Ru (P6₃/mmc), random distribution of Hf on the Ru sublattice, 12.0 per 100 lattice sites, atoms at rest, averaged over directions / PBEsol + Kubo-Greenwood / residual resistivity ρ0: 53.3 μΩ cm / ρ_res/c (c = defect concentration): 4.4 μΩ cm per % of sites
Ta (Im-3m), random distribution of Ga on the Ta sublattice, 12.0 per 100 lattice sites, atoms at rest, averaged over directions / r2SCAN + Kubo-Greenwood on PBEsol geometries / residual resistivity ρ0: 65.1 μΩ cm / ρ_res/c (c = defect concentration): 5.4 μΩ cm per % of sites
Mo₃Si (Pm-3n), random distribution of F on the Mo sublattice, 6.2 per 100 lattice sites, or 8% of the Mo sites, atoms at rest, averaged over directions / PBEsol + Kubo-Greenwood (remark: many defects may have changed form on relaxing) / residual resistivity ρ0: 105 μΩ cm / ρ_res/c (c = defect concentration): 17 μΩ cm per % of sites
CuAl₂ (I4/mcm), random distribution of Cl on the Al sublattice, 2.9 per 100 lattice sites, or 4% of the Al sites, atoms at rest, averaged over directions / PBEsol + Kubo-Greenwood (remark: many defects may have changed form on relaxing) / residual resistivity ρ0: 31.6 μΩ cm / ρ_res/c (c = defect concentration): 11 μΩ cm per % of sites
Rh (Fm-3m), vanadium atoms randomly occupying rhodium lattice sites, 2.9 per 100 lattice sites, atoms at rest, averaged over directions / PBEsol + Kubo-Greenwood / residual resistivity ρ0: 7.0 μΩ cm / ρ_res/c (c = defect concentration): 2.4 μΩ cm per % of sites
NiAl (Pm-3m), random distribution of Rh on the Ni sublattice, 2.8 per 100 lattice sites, or 6% of the Ni sites, atoms at rest, averaged over directions / LDA + Kubo-Greenwood on PBEsol geometries / residual resistivity ρ0: 6.1 μΩ cm / ρ_res/c (c = defect concentration): 2.2 μΩ cm per % of sites
amorphous Co65Ta35, melt-quenched, begun with parallel moments, atoms at rest, two spin channels in parallel / LDA + Kubo-Greenwood on PBEsol geometries (remark: the same calculation in PBEsol missed its lab check on glasses; spin mixing could raise it; from only two cells; a learned potential made the glass) / residual resistivity: 144 μΩ cm
CoSi₂ (Fm-3m), random distribution of Al on the Si sublattice, 2.9 per 100 lattice sites, or 4% of the Si sites, atoms at rest, averaged over directions / PBEsol + Kubo-Greenwood (remark: the extrapolation to zero broadening is over 20% unsure) / residual resistivity ρ0: 3.8 μΩ cm / ρ_res/c (c = defect concentration): 1.3 μΩ cm per % of sites
W (Im-3m), random distribution of Ru on the W sublattice, 6.0 per 100 lattice sites, atoms at rest, averaged over directions / LDA + Kubo-Greenwood on PBEsol geometries / residual resistivity ρ0: 18.6 μΩ cm / ρ_res/c (c = defect concentration): 3.1 μΩ cm per % of sites
amorphous Ni60Al15O25, melt-quenched, begun with parallel moments, atoms at rest, two spin channels in parallel / PBEsol + Kubo-Greenwood (remark: this method missed its lab check on glasses; spin mixing could raise it; its elements have begun to separate, so it may depend on the cell's size; a learned potential made the glass) / residual resistivity: 182 μΩ cm
Co₅₀Mo₅₀ in the amorphous state, melt-quenched, begun with parallel moments, atoms at rest, two spin channels in parallel / LDA + Kubo-Greenwood on PBEsol geometries (remark: the same calculation in PBEsol missed its lab check on glasses; spin mixing could raise it; a learned potential made the glass) / residual resistivity: 106 μΩ cm
CoSi (P213), randomly placed interstitial O atoms, 12.0 per 100 lattice sites, begun with parallel moments, atoms at rest, averaged over directions, two spin channels in parallel / LDA + Kubo-Greenwood on PBEsol geometries (remark: not checked against measurements; spin mixing could raise it; unreliable and perhaps mostly an artifact, as the method gives even the perfect crystal a sizable resistivity; the host has few or slow carriers, so it may be off severalfold; functionals differ widely on it; a cell changed shape, which a film might not allow; not fully relaxed) / residual resistivity ρ0: 332 μΩ cm / ρ_res/c (c = defect concentration): 28 μΩ cm per % of sites
Ru₂Al₃ (I4/mmm), random distribution of F on the Ru sublattice, 6.0 per 100 lattice sites, or 15% of the Ru sites, atoms at rest, averaged over directions / r2SCAN + Kubo-Greenwood on PBEsol geometries (remark: many defects may have changed form on relaxing; not fully relaxed) / residual resistivity ρ0: 185 μΩ cm / ρ_res/c (c = defect concentration): 31 μΩ cm per % of sites
Mo (Im-3m), random distribution of Cu on the Mo sublattice, 6.0 per 100 lattice sites, atoms at rest, averaged over directions / PBEsol + Kubo-Greenwood / residual resistivity ρ0: 33.3 μΩ cm / ρ_res/c (c = defect concentration): 5.5 μΩ cm per % of sites
Ir (Fm-3m), random distribution of Nb on the Ir sublattice, 5.8 per 100 lattice sites, atoms at rest, averaged over directions / LDA + Kubo-Greenwood on PBEsol geometries (remark: spin-orbit coupling, which is left out, would probably raise it) / residual resistivity ρ0: 16.0 μΩ cm / ρ_res/c (c = defect concentration): 2.8 μΩ cm per % of sites
Cu (Fm-3m), random distribution of Ga on the Cu sublattice, 12.0 per 100 lattice sites, atoms at rest, averaged over directions / PBEsol + Kubo-Greenwood / residual resistivity ρ0: 8.8 μΩ cm / ρ_res/c (c = defect concentration): 0.73 μΩ cm per % of sites
ZrN (Fm-3m), random distribution of F on the N sublattice, 2.9 per 100 lattice sites, or 6% of the N sites, atoms at rest, averaged over directions / PBEsol + Kubo-Greenwood / residual resistivity ρ0: 25.2 μΩ cm / ρ_res/c (c = defect concentration): 8.7 μΩ cm per % of sites
NiSi (Pnma), randomly placed Ag atoms on Ni sites, 6.2 per 100 lattice sites, or 12% of the Ni sites, atoms at rest, averaged over directions / LDA + Kubo-Greenwood on PBEsol geometries (remark: the extrapolation to zero broadening is over 20% unsure) / residual resistivity ρ0: 9.8 μΩ cm / ρ_res/c (c = defect concentration): 1.6 μΩ cm per % of sites
Al (Fm-3m), random distribution of Ir on the Al sublattice, 12.0 per 100 lattice sites, atoms at rest, averaged over directions / r2SCAN + Kubo-Greenwood on PBEsol geometries / residual resistivity ρ0: 58.4 μΩ cm / ρ_res/c (c = defect concentration): 4.9 μΩ cm per % of sites
Ru₄₈Ta₁₂C₄₀ in the amorphous state, melt-quenched, atoms at rest / PBEsol + Kubo-Greenwood (remark: the same calculation in r2SCAN missed its lab check on glasses; some light atoms bonded to each other; a learned potential made the glass) / residual resistivity: 186 μΩ cm
Ni₆₀Al₁₅C₂₅ in the amorphous state, melt-quenched, begun with parallel moments, atoms at rest, two spin channels in parallel / LDA + Kubo-Greenwood on PBEsol geometries (remark: the same calculation in PBEsol missed its lab check on glasses; some light atoms bonded to each other; a learned potential made the glass) / residual resistivity: 187 μΩ cm
Al₃Sc (Pm-3m), random distribution of Cu on the Al sublattice, 5.8 per 100 lattice sites, or 8% of the Al sites, atoms at rest, averaged over directions / LDA + Kubo-Greenwood on PBEsol geometries / residual resistivity ρ0: 23.2 μΩ cm / ρ_res/c (c = defect concentration): 4.0 μΩ cm per % of sites